crystal	case	method	remark	result
two H on one O site, (2H)_O, in amorphous InGaZnO4 with a low density of 5.53 g/cm³	mean value over the sites	r2SCAN + transition-state theory	a learned potential made the glass; not checked against measurements	log10 of the per-second rate, lowest barrier, for 2 M–H → H2 at charge 0 and 100 °C -3.4; log10 of the per-second rate, lowest barrier, for 2 M–H → H2 at charge 0 and 250 °C 1.4; log10 of the per-second rate, lowest barrier, for 2 M–H → H2 at charge 0 and 400 °C 4.1
an O vacancy holding one H in amorphous In-Si-Zn oxide (In:Si:Zn = 3:1:2)	mean over sites	HSE06 + transition-state theory with r2SCAN prefactors	a learned potential made the glass; not checked against measurements	lg(k/s⁻¹) for the lowest-barrier H jump from metal to metal at 100 °C in charge state +1 -5.9; lg(k/s⁻¹) for the lowest-barrier H jump from metal to metal at 250 °C in charge state +1 -0.5; lg(k/s⁻¹) for the lowest-barrier H jump from metal to metal at 400 °C in charge state +1 2.4